{"compound": "NbRuSr₂O₆", "space_group": "I4/m", "system": "ε_biax = +1.5% in the (001) plane", "method": "HSE06", "largest spin moment on one atom [μB]": 0.664}